Computed values

CuSm₃GeS₇ in No. 173 / r²SCAN (remark: 4f levels left out) / energy above the convex hull: 0.0 meV/atom / volumetric mass density: 5.28 g/cc; vs observed: density 5.382 g/cm³ (hexagonal, calculated from X-ray cell)
Bi₂Ba₃O in No. 63 / r2SCAN+rVV10 / DOS at the Fermi level: 0.19 per eV per atom
AlGa₈In₂ in No. 123 / r²SCAN / bare conduction-electron plasma energy Ep: 7.92 eV / smallest principal value of unscreened ħω_p: 6.80 eV / lowest plasmon excitation energy: 13.11 eV / −ε1/ε2 at 633 nm: 1.3 / αs (opaque sample): 14 % / VLT (10 nm film): 11 %
AuAs₂Te in No. 10 / r²SCAN / bare conduction-electron plasma energy Ep: 8.49 eV / smallest principal value of unscreened ħω_p: 5.84 eV / lowest plasmon excitation energy: 17.50 eV / −ε1/ε2 at 633 nm: 1.5 / αs (opaque sample): 20 % / VLT (10 nm film): 21 %
PuThCa₂N₄ in No. 10 / r²SCAN / net spin moment: 0.00 μB/atom
Ga₄Au₃IrLa₂ in No. 115 / r²SCAN / optical absorption per unit volume of a small spherical particle in water between 400 and 700 nm: 21 μm²/μm³ / optical absorption per unit volume of a small spherical particle in water between 700 and 1350 nm: 5.8 μm²/μm³
Ga₂PdBaGe in No. 107 / r²SCAN / interband part of Im ε(ω) at a photon energy of 3 eV: 12 / interband part of Im ε(ω) at a photon energy of 5 eV: 5.6
Heusler SnFeCo₂ in No. 225 / r²SCAN / bare conduction-electron plasma energy Ep: 6.06 eV / lowest plasmon excitation energy: 1.14 eV / transparency window width above the plasmon energy: 0.07 eV / −ε1/ε2 at 633 nm: 0.24 / αs (opaque sample): 41 % / VLT (10 nm film): 27 %
Cs₇O₂Br₃ in No. 139 / r2SCAN+rVV10 shifted to the HSE06 gap / ordinary-ray index of refraction at a wavelength of 589 nm: 1.72 / refractive index for 589 nm light polarised parallel to the c-axis: 1.80
PdCuTe₃ in No. 11 / r2SCAN+rVV10 / spectral reflectance R(λ) at 450 nm: 58 % / spectral reflectance R(λ) at 550 nm: 66 % / spectral reflectance R(λ) at 633 nm: 66 % / spectral reflectance R(λ) at 650 nm: 66 %
PbXe₃F₁₈P₂ in No. 12 / r2SCAN+rVV10 / average Bader charge of Pb: 1.74 e / average Bader charge of P: 3.99 e / average Bader charge of Xe: 1.29 e / average Bader charge of F: -0.75 e
Ni₃Mn₂As in No. 166 / r²SCAN / principal component of the electric field gradient at the manganese site: -2.20 ×10²¹ V/m² / manganese electric field gradient (EFG) asymmetry parameter: 0.00 / Mn NQCC (absolute value): 17.6 MHz / highest Mn NQR frequency: 5.27 MHz / principal component of the electric field gradient at the nickel site: 2.84 ×10²¹ V/m² / nickel electric field gradient (EFG) asymmetry parameter: 0.75